r2SCAN run on amorphous Si67B26Al7 oxide (remark: a learned potential made the glass) finished: εs = 3.964
r2SCAN run on Hf₀.₈₂La₀.₁₈OxNy glass (N/(N+O) = 0.32) (remark: a learned potential made the glass) finished: εs = 23.709
r2SCAN run on amorphous Zn56Mg20Sn16Ga8 oxide (remark: a learned potential made the glass) finished: εs = 12.576
r2SCAN run on melt-quenched amorphous HfO2-La2O3-TiO2 (molar ratio 69:14.9:16.1) (remark: a learned potential made the glass) finished: εs = 22.159
r2SCAN run on Ga₀.₄₆Zn₀.₃₂Mg₀.₂₂O₁.₂₃ glass (remark: a learned potential made the glass) finished: εs = 11.167
r2SCAN run on Al₀.₅₁Si₀.₂₇Hf₀.₁₁Ta₀.₁₁O₁.₈ glass (remark: a learned potential made the glass) finished: εs = 8.133
r2SCAN run on Hf₀.₆₃Si₀.₃₇O₂ glass (remark: a learned potential made the glass) finished: εs = 11.704
r2SCAN run on As₁₅Ge₁₃Se₇₂ glass (remark: a learned potential made the glass) finished: εs = 8.384
r2SCAN run on Si₀.₆₃Sr₀.₂Mg₀.₁₇O₁.₆₃ glass (remark: a learned potential made the glass) finished: εs = 6.718
r2SCAN run on Hf₀.₄₄Al₀.₃Ta₀.₂₆O₁.₉₈ glass (remark: a learned potential made the glass) finished: εs = 15.984
r2SCAN run on Hf₀.₅₂Si₀.₂₅Zr₀.₂₃O₂ glass (remark: a learned potential made the glass) finished: εs = 15.100
r2SCAN run on Al₀.₇₆Si₀.₁₄Sr₀.₁O₁.₅₂ glass (remark: a learned potential made the glass) finished: εs = 8.123